DFT results

We ran DFT-r2SCAN on tetragonal CrRh₉Sc₂ in P4/mmm, #123 and found that its C11 is 312 GPa, its C12 is 165 GPa, its C13 is 167 GPa, its C33 is 305 GPa, its C44 is 141 GPa and its C66 is 144 GPa.
We ran DFT-r2SCAN on orthorhombic Au₄Si₂Sr in Cmmm, #65 and found that its C44 is 37.9 GPa, its C55 is 16.4 GPa and its C66 is 44.5 GPa.
We ran DFT-r2SCAN on tetragonal AgTiZr₂ in P4/mmm, #123 and found that its C11 is 171 GPa, its C12 is 54.0 GPa, its C13 is 91.3 GPa, its C33 is 148 GPa, its C44 is 67.5 GPa and its C66 is 34.1 GPa.
When monoclinic CaSb₂ in P2₁/m, #11 is calculated with r2SCAN+rVV10, the C44 is 31.2 GPa, the C55 is 18.0 GPa, the C66 is 33.4 GPa, the C15 is 7.4 GPa, the C25 is -6.1 GPa and the C35 is 3.7 GPa.
When monoclinic B₂Er₂Na₂O₁₀Te in P2₁/c, #14 is calculated with DFT-r2SCAN, the C11 is 180 GPa, the C12 is 88.2 GPa, the C13 is 65.7 GPa, the C22 is 199 GPa, the C23 is 68.4 GPa and the C33 is 210 GPa.
We ran DFT-r2SCAN on monoclinic Ba₃IrO₆Zn in C2/c, #15 and found that its C11 is 161 GPa, its C12 is 75.3 GPa, its C13 is 78.7 GPa, its C22 is 177 GPa, its C23 is 68.1 GPa and its C33 is 116 GPa.
When tetragonal ordered LiIn₀.₅Al₀.₅Te₂ in I4̄, #82 is calculated with r2SCAN+rVV10, the C11 is 40.2 GPa, the C12 is 20.9 GPa, the C13 is 26.0 GPa, the C33 is 41.7 GPa, the C44 is 19.1 GPa and the C66 is 14.8 GPa.
When monoclinic Ag₂Au₂Mg in C2/m, #12 is calculated with DFT-r2SCAN, the C11 is 156 GPa, the C12 is 100 GPa, the C13 is 81.6 GPa, the C22 is 137 GPa, the C23 is 95.4 GPa and the C33 is 146 GPa.
We ran DFT-r2SCAN on tetragonal Au₂GaMg₂ in P4/mbm, #127 and found that its C11 is 115 GPa, its C12 is 73.6 GPa, its C13 is 73.6 GPa, its C33 is 81.7 GPa, its C44 is 43.9 GPa and its C66 is 30.2 GPa.
We ran DFT-r2SCAN on tetragonal Al₈Cu₄Er in I4/mmm, #139 and found that its C11 is 209 GPa, its C12 is 73.5 GPa, its C13 is 62.6 GPa, its C33 is 220 GPa, its C44 is 68.0 GPa and its C66 is 82.7 GPa.
When hexagonal In₃RhSc₃Sn₂ in P6̄2m, #189 is calculated with DFT-r2SCAN, the C11 is 137 GPa, the C12 is 60.7 GPa, the C13 is 52.8 GPa, the C33 is 131 GPa and the C44 is 52.9 GPa.
When tetragonal Ge₄Ir₃Mg₂Ni in P4̄m2, #115 is calculated with DFT-r2SCAN, the C11 is 165 GPa, the C12 is 123 GPa, the C13 is 132 GPa, the C33 is 272 GPa, the C44 is 32.3 GPa and the C66 is 51.9 GPa.
We ran r2SCAN+rVV10 on monoclinic C₁₀H₈Br₂CdI₂N₂ in P2₁/c, #14 and found that its C46 is 6.2 GPa.
We ran DFT-r2SCAN on monoclinic GaS₈Zr₅ in C2/m, #12 and found that its C46 is 5.7 GPa.
When tetragonal CaMg₄Zn₂ in P4₂/mnm, #136 is calculated with DFT-r2SCAN, the C11 is 57.2 GPa, the C12 is 33.4 GPa, the C13 is 32.2 GPa, the C33 is 70.7 GPa, the C44 is 28.5 GPa and the C66 is 22.4 GPa.
When rhombohedral HgSn₂Sr₄ in R3̄m, #166 is calculated with DFT-r2SCAN, the C11 is 57.8 GPa, the C12 is 15.8 GPa, the C13 is 15.9 GPa, the C33 is 55.7 GPa, the C44 is 21.9 GPa and the C14 is 2.6 GPa.
When hexagonal CuSi₃Y₂ in P6/mmm, #191 is calculated with DFT-r2SCAN, the C11 is 244 GPa, the C12 is 76.5 GPa, the C13 is 48.0 GPa, the C33 is 154 GPa and the C44 is 74.3 GPa.
We ran r2SCAN+rVV10 on tetragonal AgAlSnTe₄ in I4̄, #82 and found that its C16 is -1.0 GPa.
When tetragonal BLaRh₂Zn₂ in P4/mmm, #123 is calculated with DFT-r2SCAN, the C11 is 305 GPa, the C12 is 81.5 GPa, the C13 is 61.6 GPa, the C33 is 208 GPa, the C44 is 62.9 GPa and the C66 is 87.2 GPa.
When triclinic C₂₄H₂₈N₂O₆ in P1̄, #2 is calculated with r2SCAN+rVV10, the C24 is -4.7 GPa, the C25 is -4.8 GPa, the C26 is 2.3 GPa, the C34 is -4.5 GPa, the C35 is -2.0 GPa and the C36 is -0.9 GPa.
We ran DFT-r2SCAN on YIrH6 in R-3m and found that its C11 is 172 GPa, its C12 is 45.3 GPa, its C13 is 46.2 GPa, its C33 is 151 GPa, its C44 is 35.2 GPa and its C14 is 2.6 GPa.
We ran DFT-r2SCAN on tetragonal MgSc₃Zn₄ in I4/mmm, #139 and found that its C11 is 156 GPa, its C12 is 10.5 GPa, its C13 is 61.6 GPa, its C33 is 115 GPa, its C44 is 71.9 GPa and its C66 is 35.1 GPa.
When rhombohedral In₆O₁₂Sb in R3̄, #148 is calculated with DFT-r2SCAN, the C15 is -6.1 GPa.
When trigonal AsMgO₆Pt in P3̄1c, #163 is calculated with DFT-r2SCAN, the C11 is 338 GPa, the C12 is 148 GPa, the C13 is 78.3 GPa, the C33 is 162 GPa, the C44 is 65.9 GPa and the C15 is -9.2 GPa.
We ran r2SCAN+rVV10 on monoclinic C₇H₁₀N₂O₅ in P2₁, #4 and found that its C11 is 27.5 GPa, its C12 is 10.6 GPa, its C13 is 11.2 GPa, its C22 is 42.0 GPa, its C23 is 12.9 GPa and its C33 is 110 GPa.
When MgGaRhO4 in Imma is calculated with DFT-r2SCAN, the C44 is 90.3 GPa, the C55 is 78.8 GPa and the C66 is 77.4 GPa.
When RhTe in P63/mmc is calculated with DFT-r2SCAN, the C11 is 188 GPa, the C12 is 112 GPa, the C13 is 102 GPa, the C33 is 206 GPa and the C44 is 33.2 GPa.
When tetragonal BaIn₆Ni₄ in I4̄2m, #121 is calculated with DFT-r2SCAN, the C11 is 154 GPa, the C12 is 33.2 GPa, the C13 is 53.2 GPa, the C33 is 150 GPa, the C44 is 48.1 GPa and the C66 is 37.4 GPa.
We ran DFT-r2SCAN on Ni2SnP in Pnma and found that its C44 is 95.0 GPa, its C55 is 75.4 GPa and its C66 is 67.0 GPa.
When tetragonal Ga₂LaZn₂ in I4/mmm, #139 is calculated with DFT-r2SCAN, the C11 is 151 GPa, the C12 is 30.9 GPa, the C13 is 59.1 GPa, the C33 is 122 GPa, the C44 is 66.1 GPa and the C66 is 50.7 GPa.
When orthorhombic BeCdS₂ in Pna2₁, #33 is calculated with DFT-r2SCAN, the C44 is 32.6 GPa, the C55 is 27.6 GPa and the C66 is 36.5 GPa.
We ran DFT-r2SCAN on orthorhombic La₃Ni₄Si₄ in Immm, #71 and found that its C11 is 177 GPa, its C12 is 72.9 GPa, its C13 is 82.5 GPa, its C22 is 157 GPa, its C23 is 81.6 GPa and its C33 is 179 GPa.